DFT results

When Cd1 Ga1 In1 Se2 Te2 (C2) (under an applied pressure of 2 GPa) is calculated with r2SCAN+SOC, the atomic volume is 29.7 Å^3/atom.

When ordered Cs₂AgTa₀.₅Nb₀.₅Se₄ (F222) is calculated with PBEsol, the electron effective mass is 2.73 m0.

When Al1 N3 Sc1 Y1 (P3m1) is calculated with LDA (remark: doubtful: the gap is so narrow that the bands may be inverted), the electron effective mass is 0.28 m0.

We ran r2SCAN on ordered CdSnAs₀.₅Sb₁.₅ (C2) and found that its unit cell dimension a is 14.21 Å, its cell length b is 6.480 Å, its cell parameter along the c axis is 6.448 Å, its crystallographic density D_x is 5.637 g/cm3, its average distance from each atom to its closest neighbor is 2.721 Å and its ∠(a, c) of the conventional cell is 116.4 deg.

We ran HSE06 on SnPbAuBr7 (P1) and found that its calculated lowest direct bandgap is 1.813 eV.

When MgScTi (P4/nmm) is calculated with PBEsol, the in-plane ρλ product is 11.04 10⁻¹⁶ Ω m², the ρλ along the c-axis is 38.10 10⁻¹⁶ Ω m², the Poisson's ratio (Hill) is 0.272, the longitudinal sound velocity v_l (polycrystalline) is 5.763 km/s, the S-wave velocity of the polycrystalline material is 3.228 km/s and the θ_D from the mean sound velocity is 391.0 K.

We ran LDA on Al2 Fe1 Ir2 Pt1 Ti2 (P-4m2) and found that its calculated electronic band gap is 0.00 eV.

We ran RPA@r2SCAN on Li4Cu (I4/mmm) and found that its heat of formation is 0.02 eV per atom.

We ran HISS+SOC on Ge6 S1 Te5 (P-3m1) and found that its calculated lowest direct bandgap is 0.350 eV.

When Cd3 Mg3 S4 Te2 (P3m1) is calculated with HISS, the atomic volume is 27.1 Å^3/atom.

We ran PET-OMat-S (machine-learned potential) on Co1 Ru1 Sc2 (Fm-3m) and found that its heat of formation is -0.45 eV per atom.

When Au1 Hf1 Nb1 Ta1 (F-43m) is calculated with OFR2, the heat of formation is -0.08 eV per atom.

When Ge1 Li2 Te4 Zn1 (I-42m) is calculated with PBEsol (remark: without LO-TO splitting), the highest-frequency Γ mode without LO–TO splitting is 351 cm⁻¹.

When AlNbO4 (I41md) is calculated with PBEsol, the bulk modulus is 220 GPa.

We ran mTASK on ordered Cd₀.₇₅Hg₀.₂₅Te (P3m1) and found that its calculated electronic band gap is 1.02 eV. Experimentally, Cd0.75Hg0.25Te (alloy, F-43m) has an optical gap of 1.03 eV (film, electrodeposited, annealed at 300 C, optical absorption).

We ran HSE06+BSE on Be2 F5 Rb1 (C2) (+4.5% shear deformation between [010] and [100]) and found that its E_b^exc of the direct-exciton ground state is 1.952 eV, its lowest optically allowed excitonic transition energy is 7.660 eV and its real part of the complex refractive index at 589 nm with excitonic effects is 1.425. In the lab, unstrained Be2 F5 Rb1 (phase not stated) shows a refractive index of 1.332 (mean index).

When In2GaAlSe4 (C2) (+3% biaxial strain in the (001) plane) is calculated with LDA, the atomic volume is 26.9 Å^3/atom.

When Ag2InAuSn2 (P-4m2) is calculated with r2SCAN (remark: without LO-TO splitting), the highest-frequency Γ mode without LO–TO splitting is 154 cm⁻¹.

We ran r2SCAN on BaCaCdSe3 (Cmcm) and found that its hole effective mass m_h* harmonically averaged over directions is 0.550 m0.

When C2 V2 Zr1 (Immm) is calculated with r2SCAN, the DOS near E_F (about ±0.2 eV) is 0.365 states/eV per atom, the polarization-averaged intraband plasma energy is 3.628 eV and the ρ_0λ averaged over transport directions is 16.45 10⁻¹⁶ Ω m².

When Bi1 Ca2 O1 Sb1 Sr2 (I4mm) (uniaxial strain ε = +1% along [001]) is calculated with PBEsol, the elastic strain energy is 0.600 meV per atom and the uniaxial stress σ (positive in tension) is 0.690 GPa.

We ran PBEsol on ordered GeS₀.₆Te₀.₄ (C2/m) and found that its atomic volume is 21.7 Å^3/atom.

When Ag1 Au1 Y1 (Cmcm) is calculated with optB88-vdW, the DOS near E_F (about ±0.2 eV) is 0.647 states/eV per atom.

We ran PBEsol on Co1 Fe1 Sb1 (P4/nmm) (remark: doubtful: two programs disagree under PBEsol) and found that its atomic volume is 14.0 Å^3/atom.